{"compound": "Fe3CoPt4Ni4", "space_group": "No. 25", "system": "+2% strain applied along the [100] axis", "method": "GGA-PBE", "theoretical energy band gap [eV]": 0.00}